{"compound": "the gas-phase reaction SiMe3(OiPr) → SiMe2(OiPr) + Me", "method": "PBE0-D3(BJ)", "Si-L bond length in the reactant (L = leaving ligand, bound through C) [Å]": 1.871, "total Wiberg-Mayer bond order to the leaving ligand": 0.85, "inverse compliance constant of the breaking bond [N/m]": 284, "q_Bader(LG), reactant (LG = leaving group) [e]": -0.72, "unrelaxed electronic dissociation energy [kJ mol⁻¹]": 427}
{"compound": "gas-phase reaction SiHEt3 → SiHEt2 + Et", "method": "PBE0-D3(BJ)", "Si-L bond length in the reactant (L = leaving ligand, bound through C) [Å]": 1.882, "total Wiberg-Mayer bond order to the leaving ligand": 0.89, "inverse compliance constant of the breaking bond [N/m]": 274, "q_Bader(LG), reactant (LG = leaving group) [e]": -0.70, "unrelaxed electronic dissociation energy [kJ mol⁻¹]": 400}
{"compound": "gas-phase reaction SiEt4 → SiEt3 + Et", "method": "PBE0-D3(BJ)", "Si-L bond length in the reactant (L = leaving ligand, bound through C) [Å]": 1.884, "total Wiberg-Mayer bond order to the leaving ligand": 0.88, "inverse compliance constant of the breaking bond [N/m]": 272, "q_Bader(LG), reactant (LG = leaving group) [e]": -0.70, "unrelaxed electronic dissociation energy [kJ mol⁻¹]": 403}
{"compound": "gas-phase reaction SiMe(NH2)3 → Si(NH2)3 + Me", "method": "PBE0-D3(BJ)", "Si-L bond length in the reactant (L = leaving ligand, bound through C) [Å]": 1.867, "total Wiberg-Mayer bond order to the leaving ligand": 0.82, "inverse compliance constant of the breaking bond [N/m]": 290, "q_Bader(LG), reactant (LG = leaving group) [e]": -0.72, "unrelaxed electronic dissociation energy [kJ mol⁻¹]": 433}
{"compound": "the gas-phase reaction SiH3(nBu) → SiH3 + nBu", "method": "PBE0-D3(BJ)", "Si-L bond length in the reactant (L = leaving ligand, bound through C) [Å]": 1.875, "total Wiberg-Mayer bond order to the leaving ligand": 0.93, "inverse compliance constant of the breaking bond [N/m]": 281, "q_Bader(LG), reactant (LG = leaving group) [e]": -0.67, "unrelaxed electronic dissociation energy [kJ mol⁻¹]": 395}
{"compound": "the gas-phase reaction SiPhF3 → SiF3 + Ph", "method": "PBE0-D3(BJ)", "Si-L bond length in the reactant (L = leaving ligand, bound through C) [Å]": 1.828, "total Wiberg-Mayer bond order to the leaving ligand": 0.84, "inverse compliance constant of the breaking bond [N/m]": 343, "q_Bader(LG), reactant (LG = leaving group) [e]": -0.67, "unrelaxed electronic dissociation energy [kJ mol⁻¹]": 464}
{"compound": "the gas-phase reaction Si(nPr)(NMe2)3 → Si(NMe2)3 + nPr", "method": "PBE0-D3(BJ)", "Si-L bond length in the reactant (L = leaving ligand, bound through C) [Å]": 1.876, "total Wiberg-Mayer bond order to the leaving ligand": 0.82, "inverse compliance constant of the breaking bond [N/m]": 278, "q_Bader(LG), reactant (LG = leaving group) [e]": -0.71, "unrelaxed electronic dissociation energy [kJ mol⁻¹]": 415}
{"compound": "gas-phase reaction Si(iPr)(NMe2)3 → Si(NMe2)3 + iPr", "method": "PBE0-D3(BJ)", "Si-L bond length in the reactant (L = leaving ligand, bound through C) [Å]": 1.888, "total Wiberg-Mayer bond order to the leaving ligand": 0.81, "inverse compliance constant of the breaking bond [N/m]": 266, "q_Bader(LG), reactant (LG = leaving group) [e]": -0.70, "unrelaxed electronic dissociation energy [kJ mol⁻¹]": 396}
{"compound": "gas-phase reaction SiMe3I → SiMe2I + Me", "method": "PBE0-D3(BJ)", "Si-L bond length in the reactant (L = leaving ligand, bound through C) [Å]": 1.864, "total Wiberg-Mayer bond order to the leaving ligand": 0.90, "inverse compliance constant of the breaking bond [N/m]": 291, "q_Bader(LG), reactant (LG = leaving group) [e]": -0.69, "unrelaxed electronic dissociation energy [kJ mol⁻¹]": 416}
{"compound": "gas-phase reaction Si(vinyl)F3 → SiF3 + vinyl", "method": "PBE0-D3(BJ)", "Si-L bond length in the reactant (L = leaving ligand, bound through C) [Å]": 1.824, "total Wiberg-Mayer bond order to the leaving ligand": 0.85, "inverse compliance constant of the breaking bond [N/m]": 346, "q_Bader(LG), reactant (LG = leaving group) [e]": -0.67, "unrelaxed electronic dissociation energy [kJ mol⁻¹]": 468}
{"compound": "gas-phase reaction SiMe(OH)3 → Si(OH)3 + Me", "method": "PBE0-D3(BJ)", "Si-L bond length in the reactant (L = leaving ligand, bound through C) [Å]": 1.846, "total Wiberg-Mayer bond order to the leaving ligand": 0.82, "inverse compliance constant of the breaking bond [N/m]": 309, "q_Bader(LG), reactant (LG = leaving group) [e]": -0.70, "unrelaxed electronic dissociation energy [kJ mol⁻¹]": 447}